Simulation summary

According to Boltzmann equation in r2SCAN, monoclinic Tl2AgGa3Al4S12 (P21, no. 4) (temperature: 150) has a mean lattice thermal conductivity at 150 K by the Boltzmann equation in r2SCAN of 0.60 W/(m K), a lattice thermal conductivity in its worst direction at 150 K by the Boltzmann equation in r2SCAN of 0.44 W/(m K), a ratio of the best direction's lattice thermal conductivity to the worst's at 150 K by the Boltzmann equation in r2SCAN of 1.94, a mean width of the phonons, as a share of their frequency, at 150 K by the Boltzmann equation in r2SCAN of 2.08 % and a share of the lattice thermal conductivity that is tunnelling between modes at 150 K by the Boltzmann equation in r2SCAN of 24.06 %.